Calculated properties

Crystal  System  Theory  Remark  Result
pair of neutral F and S atoms in vacuum  classical trajectories on the repulsive branch of the lowest potential curve found, at the stated c.m. energy  scalar-relativistic ωB97M-V  not checked against measurements  momentum transfer cross-section σ$_{mt}$ at a collision energy of 100 eV 2.05 Å²; momentum transfer cross-section σ$_{mt}$ at a collision energy of 300 eV 1.23 Å²; momentum transfer cross-section σ$_{mt}$ at a collision energy of 1000 eV 0.526 Å²; momentum transfer cross-section σ$_{mt}$ at a collision energy of 3000 eV 0.210 Å²
3-atom Au nucleus on a Cu(111) substrate  adsorbed without reacting with the surface  r²SCAN+rVV10  this method missed its lab check  energy of the heaped or upright form less the flat-lying form 1.14 eV
amorphous Al$_{2}$O$_{3}$ surface bearing 7.2 OH groups per nm²  reaction W(CO)6 → W(CO)5* + CO at a full inhibitor layer of aniline (bound by aniline + OH* → C6H6N* + H2O; 4.5 per nm²), less one molecule per cell,, lateral cell area 1.11 nm², under 10 Pa of gas  transition-state theory on optB88-vdW//r²SCAN+rVV10  not checked against measurements; from a constrained structure, not a true saddle; one patch of a glass that a learned potential made; the slab has a lower form; with estimated vibrations  log10 of the net rate per site in s⁻¹ at 150 °C, ignoring competing reactions -25.6; log10 of the net rate per site in s⁻¹ at 250 °C, ignoring competing reactions -20.8; log10 of the net rate per site in s⁻¹ at 350 °C, ignoring competing reactions -17.6
4H-SiC  chromium interstitial, each chemical potential set to the energy per atom of the pure element  r²SCAN with HSE06 band edges  a lower state may be missing; not checked against measurements  formation energy (E$_{F}$ = E$_{g}$/2) 5.59 eV; most stable charge state with the Fermi level at midgap 1 e
monoclinic HfO$_{2}$  nickel interstitial, defects of charge +2 at 1×10²⁰ cm⁻³, 300 K, single-mode relaxation time approximation, no scattering by free electrons or holes  HSE06 (partly with r²SCAN force constants) + T-matrix and Boltzmann transport  the same calculation in r2SCAN missed its lab check on dopants that give free carriers; the defect's scattering is probably a little low; the host's anharmonic force constants fit less well than usual  ν at 50% cumulative κ$_{L}$ 2.2 THz; phonon mean free path ℓ at which the normalised accumulated κ is 50% 41 nm
[MoO$_{2}$(HPO$_{4}$)(H$_{2}$PO$_{4}$)(OH)(H$_{2}$O)]²⁻(aq)  distorted octahedral, singlet, ligand bound by 2 phosphoryl O, protonated at phosphoryl O ×3; ligand, in any protonation state: phosphate  B3LYP-D4/C-PCM with no outer waters  -  O–H bond length for the most positively charged H 0.972 Å; zero-point energy correction 296.2 kJ mol⁻¹; coordination number of the Mo center 6
Si(110) with a monolayer of H (one on each outermost Si atom)  etch step (*Si)(*SiH)2SiF + HCl(g) → (*Si)(*SiH)SiClF + *SiH2 (HCl breaking the Si-Si chain bond), supercell cross-section 1.25 nm²  HSE06-D3(BJ)//r²SCAN+rVV10  r2SCAN+rVV10 missed its lab check on barriers  E(TS) − E(adsorbed reactants) 1.84 eV; TS energy relative to isolated reactants 1.60 eV; E$_{a}$ (reverse) 1.50 eV
gas-phase reaction Al(EtCp)Cl2 → AlHCl2 + cyclo[C(CHCH3)CHCHCHCH]  -  r²SCAN-D4//PBE0-D3(BJ)  the same calculation in ωB97M-V missed its lab check on main-group barriers; the saddle lies below the separated products; a bond opens before this saddle, over an unknown barrier  enthalpy barrier at 298 K for one step 169.2 kJ mol⁻¹